crystal  symmetry  case  functional  remark  result
NiPbO3  R-3  -  hybrid DFT (HSE06)  doubtful: it relaxed to a cell whose proportions differ from the given one's by over 8%  lowest optical phonon at the zone centre (negative if imaginary) 85.91 cm⁻¹
tetragonal Sr2CuO2Se  P4/mmm, No. 123  -  hybrid DFT (HSE06)  -  calculated band gap 0.00 eV
orthorhombic ordered AlTa0.5Nb0.5S4  Immm, No. 71  -  DFT (PBEsol)  -  volume 19.3 Å³/atom
tetragonal Ta3Mo  P4/mmm, No. 123  -  hybrid DFT (HSE06)  -  calculated band gap 0.00 eV
tetragonal CaSnTe2  P4/mmm, No. 123  -  DFT (r2SCAN)  -  volume 32.6 Å³/atom
monoclinic carbon dioxide (CO2)  C2, No. 5  -2% isotropic strain within the (001) plane  hybrid DFT (HSE06)  -  calculated band gap 10.15 eV
monoclinic Zr2GaN  Cm, No. 8  -  PET-OMAD-S (machine-learned potential)  -  highest zone-centre vibration of the computed cell 529.1 cm⁻¹
hexagonal PtNi5  P-6m2, No. 187  +0.75% isotropic strain within the (0001) plane  PET-OMat-S (machine-learned potential)  -  lowest optical phonon at the zone centre (negative if imaginary) 51.72 cm⁻¹
CuZnGe  F-43m  -  hybrid DFT (HSE06)  -  volume 16.0 Å³/atom
rhombohedral Ta2InC  R3m, No. 160  -  DFT-LDA  -  density of states within about 0.2 eV of the Fermi level 0.399 states/eV per atom; mean Fermi velocity 4.953 10⁵ m/s
rhombohedral barium hexafluoroiridate(IV) (BaIrF6)  R-3m, No. 166  +1.5% isotropic strain within the (11-20) plane  DFT (PBEsol)  without LO-TO splitting  highest zone-center phonon 607 cm-1
hexagonal RbY2InS4  P-6m2, No. 187  +2% isotropic strain within the (11-20) plane  optB88-vdW  -  energy relative to the unstrained cell 5.763 meV/atom; mean in-plane stress, positive in tension 1.791 GPa